formula  system  method  remark  result
non-crystalline In–Ga–Zn oxide with [In]:[Ga]:[Zn] = 2:1:3  Zn atom (bonded to 4 O at 1.93 to 2.10 Å), defect-free quenched configuration #2  r2SCAN with semicore states  such values missed their lab check; a learned potential made the glass; the sign means little, as η is near 1  ⁶⁷Zn quadrupolar coupling constant C_Q -19.8 MHz
the reaction Al(EtCp)(CH3)* → Al(CH3)* + (EtCp)* on Al-terminated RuAl(100)  -  harmonic transition-state theory on rev-vdW-DF2  this method missed its lab check on barriers; only an estimate, as no saddle converged  lg(k_fwd/s⁻¹) at 200 °C 4.1; lg(k_fwd/s⁻¹) at 300 °C 5.7; lg(k_fwd/s⁻¹) at 400 °C 6.8; log10 k_b (s⁻¹ per site, unit coverages) at 300 °C 7.6
cubic GaP  Ru-for-Ga substitution (Ru_Ga), μ_tot(q = 0) = 1 μB, μ_tot(q = -1) = 2 μB  DD-r2SCAN  the spin is unsure  configuration-coordinate difference ΔQ between the q = 0 and q = -1 equilibrium geometries 2.03 amu^½ Å; largest atomic displacement between the 0 and -1 charge states 0.11 angstrom
amorphous InGaZnO4  Zn atom (bonded to 4 O and 1 H; to 5 O without the defect; 1.80 Å from the defect) at an O vacancy holding two H (charge 0; as two H on metals; the missing O was bonded to 2 In, 1 Ga and 1 Zn; nearest metals Ga at 2.1 Å, In at 2.2 Å, Zn at 2.3 Å, In at 2.5 Å and Zn at 3.2 Å)  HSE06 on r2SCAN geometries  such values missed their lab check; a learned potential made the glass; the sign means little, as η is near 1  ⁶⁷Zn quadrupolar coupling constant C_Q -19.6 MHz